Calculated properties

formula & symmetry & theory & remark & ΔHf [eV atom⁻¹] \\
\hline
ZnHg4Te5 & R3m & GGA-PBEsol & - & -0.18 \\
stannite Cu2CdGeSe4 & I-42m & LDA & doubtful: it includes the strain energy of another functional's geometry & -0.30 \\
SrAs₃ (strontium triarsenide) & #12 & r²SCAN & - & -0.71 \\
Co₃CuNi₂ & #123 & MACE-MPA-0 (machine-learned potential) & - & 0.06 \\